Calculated properties

DFT-PBEsol gives an interstitial F atom at the (310) boundary of a Σ5 [001] symmetric tilt bicrystal of CsCl-type RuAl (number of solute atoms per unit GB area = 1.18 nm⁻²) (remark: not checked against measurements) a segregation energy from the same sort of site in bulk RuAl (negative if bound) (most stable site) of -2.66 eV.